DFT results

Calculations on the neutral indium self-interstitial in tetragonal Ag₁₅InSn₄ [P4/mmm] (40-atom supercell, referenced to the pure elements) with r2SCAN+SOC (remark: doubtful: it includes the strain energy of another functional's geometry) yield an energy of formation of 2.11 eV.
With GGA-PBEsol, we obtain for a (001)-cut slab of Ni₂Al₅ (roughly 10 Å in thickness, outermost Al sites occupied by Ti) a density of electronic states g(E) within roughly 0.2 eV on either side of the Fermi level of 0.602 states/eV per atom.
Calculations on a sheet of Ag2CrBr6 [R-3] (1 layer) with optB88-vdW (remark: doubtful) yield a formation enthalpy of -0.77 eV per atom.
With PBEsol+DMFT, we obtain for a (100) film of Co2PtNi3Al6 (about 12 Å thick ({102} on the underlying tetragonal axes), with Ir for the outermost Co) a largest long-lived d-shell local moment in the paramagnetic state of 0.325 Bohr magnetons, a largest unscreened (instantaneous) d-shell local moment of 1.353 Bohr magnetons and a mass enhancement m*/m of 1.297.
Calculations on a neutral interstitial hydrogen atom in trigonal Ba₃Hf₂MnO₉ [P-3m1] (calculated in a cell of 30 atoms) with HSE06 yield a calculated width of the largest electronic gap close to E_F of 2.709 eV, a calculated occupied-unoccupied gap of 2.709 eV, a total spin moment per cell of 7 Bohr magnetons and a maximum local spin moment of 3.445 Bohr magnetons.
With vdW-DF-C09, we obtain for a neutral tellurium vacancy (site 2 of 7) in monoclinic Hg₄Zn₃Te₇ [Cm] (42-atom supercell, referenced to the pure elements) (remark: doubtful: it includes the strain energy of another functional's geometry) an energy of formation of 2.49 eV.
Calculations on PuB2C [R-3m] with PET-OMat-S (machine-learned potential) yield a formation enthalpy of -0.46 eV per atom.
With rev-vdW-DF2, we obtain for the (100) surface of Si2GeSn [Ama2] (12.1 Å film, hydrogen-capped) an ionisation energy of 4.56 eV.
Calculations on a neutral Mg-on-Hf antisite in Mg3Hf2TiN6 [C2/m] (36-atom cell) with AM05 yield a calculated width of the largest electronic gap close to E_F of 1.006 eV and a calculated occupied-unoccupied gap of 0.000 eV.
Calculations on aluminum incorporated on the germanium sublattice in tetragonal ordered Ge₀.₂Si₀.₈ [I4₁/amd] (sublattice concentration 1/10) with HSE06 yield a calculated width of the largest electronic gap close to E_F of 0.937 eV and a calculated occupied-unoccupied gap of 0.000 eV. Experimentally, Ge0.2Si0.8 (alloy, amorphous) has an optical gap of 1.62 eV (film, hydrogenated (a-Si1-xGex:H), glow discharge).
With GGA-PBEsol, we obtain for tetragonal BaCu₂P₂ [P4/nmm] an atomic volume of 17.4 Å3/atom.
Calculations on triclinic H₈Mn₄P₄SO₁₉ [P1] with GGA-PBEsol (remark: not the ground state) yield a unit-cell parameter a of 6.815 Å, a lattice parameter b of 7.712 Å and a lattice constant c of 7.958 Å.
With HSE06, we obtain for a sheet of YInI6 an ionisation energy of 7.21 eV.
With LDA, we obtain for a (110)-cut slab of ScCuSe₂ (thickness: approx. 11 Å, indexing: ordered cell) an EA of 4.50 eV.
Calculations on Pb substituting for Ag in AgHg2AlS4 [I-42m] (1 in 5) with r²SCAN yield a unit-cell parameter a of 5.921 Å, a lattice constant c of 11.04 Å, an average distance from the dopant site to its 4 nearest neighbors of 2.850 Å and a per-atom volume change ΔV/V_0 of 2.772 %.
Calculations on a neutral Cl vacancy in a sheet of AsSeCl (36-atom cell) with GGA-PBEsol (remark: doubtful) yield an EA of 5.08 eV.
With HSE06, we obtain for a neutral Na-on-In antisite in Na2BiInSe4 [P2/m] (32-atom cell, from the pure elements) (remark: doubtful: it includes the strain energy of another functional's geometry) an energy of formation of 1.39 eV.
With rVV10, we obtain for sulfur incorporated on the oxygen sublattice (next to 1 Se and 2 V) in triclinic H₂VSeO₅ [P-1] (sublattice concentration 1/20) a calculated width of the largest electronic gap close to E_F of 1.429 eV and a calculated occupied-unoccupied gap of 0.769 eV.
With WC, we obtain for orthorhombic Cs₂Ni₃Te₄ [Fmmm] (remark: doubtful: the gap is so narrow that the bands may be inverted) a harmonic mean of the directional hole effective masses of 0.899 m0.
Calculations on monoclinic Cs₂KRbTe₂Se₄ [Cm] with SCAN (remark: doubtful: it includes the strain energy of another functional's geometry) yield a formation enthalpy of -0.98 eV per atom.
Calculations on the (110) surface of Ta3WMo2 [P4/mmm] (4.5 Å film) with r²SCAN yield an average nearest-neighbour interatomic distance of 2.659 Å, a vertical distance between the film's topmost and bottommost nuclei of 2.138 Å and a shortest interatomic distance of 2.657 Å.
Calculations on monoclinic ZrTi₂Te₄ [C2/m] with r²SCAN yield a formation enthalpy of -0.90 eV per atom.
With Hartree-Fock, we obtain for antimony incorporated on the copper sublattice in CuMoO₄-III (sublattice concentration 1/4) (remark: not the ground state) a total spin moment per cell of 0.000 Bohr magnetons and a maximum local spin moment of 0.846 Bohr magnetons.
Calculations on the (110) face of tetragonal Pt₅Al [P4/mmm] (film thickness 3.9 Å) with mBEEF (remark: doubtful: it includes the strain energy of another functional's geometry) yield a γ_surf of 1.96 J/m2.